Computed values

a-InGaZnO (In:Ga:Zn = 1:4:1), O atom (bonded to 2 In and 1 Ga at 1.81 to 2.23 Å), defect-free, quenched sample 3
functional: r²SCAN with semicore states
remark: such values missed their lab check; a learned potential made the glass
¹⁷O quadrupole coupling C_Q (eQV_zz/h): 5.42 MHz

hydroxylated hexagonal La<sub>2</sub>O<sub>3</sub>(0001) with a surface OH concentration of 10.0 × 10¹⁴ cm⁻², Cl atom (bonded to La of the surface; accepting 3 H bonds from O) of reacted Cl2 (split into 2 × Cl (on La)), coverage 0.83 per nm²
functional: HSE06 ΔSCF on r²SCAN+rVV10 geometries
remark: not checked against measurements; one of several forms of this termination; the surface is metastable, as it has a lower form; other products may be lower; a little less sure, as it converged slowly
Cl 2p3/2 core-level shift with respect to Cl bound to another Cl in gaseous Cl<sub>2</sub>: -6.89 eV

monoclinic hafnium oxide, Sn–N complex (Sn<sub>Hf</sub>–N<sub>i</sub>), in its lowest form at each charge
functional: HSE06 hybrid DFT
remark: not checked against measurements
V<sub>rel</sub> (q = -3, E<sub>F</sub> = VBM): 6.1 Å3
relaxation volume at charge -3, Fermi level at the bottom of the conduction band: 5.9 Å3
strain derivative of the defect formation energy, dE_f/dε, for biaxial tension in the (001) plane, q = -3, E<sub>F</sub> at the VBM: -40 meV/%
linear coefficient of E<sub>f</sub>(ε) for uniaxial stress in the [100] direction, ε > 0 in tension, charge state -3, ε<sub>F</sub> at the VBM: -81 meV/%

gas-phase ion-pair formation e⁻ + Sc(OH)(OEt)2 → Sc(OH)(OEt)⁺ + OEt⁻ + e⁻
functional: r²SCAN-D4//ωB97X-D3(BJ)
remark: not checked against measurements
0 K thermochemical threshold energy: 8.86 eV